Computed values

Calculations on CaPdAgSi₂(100) surface (I4̄m2, #119) (d_slab = 8.4 Å) with DFT-r2SCAN yield a work function of 3.97 eV.
With DFT-r2SCAN, we obtain for the (010) surface of Fe5Zn (Cmmm) (11.8 Å film) a work function of 4.77 eV.
With r²SCAN+SOC, we obtain for Zr₃PtCu₂Al₃(101̄0) surface (P6̄2m, #189) (d_slab = 5.7 Å) a work function of 3.27 eV.
Calculations on Ru₂PtNiAl₄(112̄0) surface (R3̄m, #166) (d_slab = 10.5 Å) with DFT-PBEsol yield a work function of 4.94 eV.
With WC, we obtain for gallium monoxide(001) surface (P4₁2₁2, #92) (d_slab = 11.2 Å) a work function of 5.28 eV.
With DFT-HSE06, we obtain for Ag₃Zn₃Ga₂(010) surface (C2/m, #12) (d_slab = 5.1 Å) a work function of 4.02 eV.
With DFT-r2SCAN, we obtain for trimanganese silicide(100) surface (Pmmn, #59) (d_slab = 8.2 Å) (remark: doubtful) a work function of 4.56 eV.
Calculations on CaTaGe(101) surface (P4/nmm, #129) (d_slab = 3.6 Å) with DFT-r2SCAN yield a work function of 2.43 eV.